DFT results

ordered Ge0.75Si0.25O2 [C2, no. 5], neutral Si on the Ge site (SiGe) (site 1 of 2), 24-atom cell, chemical potentials of the pure elements by DFT (r2SCAN) => formation energy -3.71 eV
Zn2Cd2KAs3 [R-3m, no. 166], (11-20) surface, thickness t = 10.5 Å by SG4 => electron affinity 3.62 eV
LaRuIrP2 [I-4m2] by PBEsol+DMFT => largest lasting moment of a d shell in the paramagnet 0.000 μB, largest instantaneous moment of a d shell 1.442 μB, mass enhancement of the quasiparticles 1.028
MgB4 [Pnma, no. 62], Pd at the Mg position (PdMg), substituted fraction x = 1/8 by DFT (r2SCAN) (remark: doubtful) => substitution energy 2.11 eV
Mo3Se3I [R-3, no. 148], neutral I vacancy (VI), 28-atom simulation cell by DFT (r2SCAN) => density of states within about 0.4 eV of the Fermi level 0.471 states/eV per atom
ZnCd2Mg2S5 [Imm2, no. 44], As at the S position (AsS) (site 5 of 5), substituted fraction x = 1/15 by MACE-MPA-0 (machine-learned potential) => substitution energy 2.14 eV
NiScMg [P-62m, no. 189] by MACE-MPA-0 (machine-learned potential) => elastic constant C44 49.55 GPa, Poisson's ratio (Hill average) 0.331, longitudinal speed of sound in a polycrystal 5.363 km/s, transverse speed of sound in a polycrystal 2.699 km/s, elastic Debye temperature 344.7 K
AuMgSr2 [P4/mmm, no. 123], (110) surface, thickness t = 13.4 Å by r²SCAN+SOC (remark: doubtful) => density of states within about 0.2 eV of the Fermi level 0.872 states/eV per atom
Fe2NaSb2 [I4/mmm, no. 139], (100) surface, thickness t = 3.5 Å by DFT (PBEsol) => density of states within about 0.2 eV of the Fermi level 0.494 states/eV per atom, spin polarisation near the Fermi level -77.37 %, largest spin moment on one atom 2.434 μB
1T-TiS2, Nb at the Ti position (NbTi), substituted fraction x = 1/9 by DFT (PBEsol) (remark: doubtful: it includes the strain energy of another functional's geometry) => substitution energy 0.89 eV
plumboselite (Pb3SeO5) [Cmc2_1, no. 36], freestanding sheet, N = 2 layers by DFT (r2SCAN) => calculated smallest direct gap 3.293 eV
Pb2SrF6 [Immm, no. 71] by DFT-LDA (remark: doubtful: it includes the strain energy of another functional's geometry) => formation energy -3.04 eV/atom
Ti5Te4 [I4/m, no. 87], (101) surface, thickness t = 6.9 Å by DFT (PBEsol) => density of states within about 0.2 eV of the Fermi level 1.125 states/eV per atom
Sn4Ti6Zr [C2/m, no. 12], Al at the Sn position (AlSn) (12-fold site), substituted fraction x = 1/12 by DFT (PBEsol) => density of states within about 0.4 eV of the Fermi level 1.067 states/eV per atom
Rh2Ta, slab model of the (001) surface, ≈12 Å thick, Rh → Ni substitution at the outermost Rh sites by DFT (r2SCAN) => density of states within about 0.2 eV of the Fermi level 0.510 states/eV per atom
WS2O [P4/mmm, no. 123] by DFT (r2SCAN) => elastic Debye temperature 431.1 K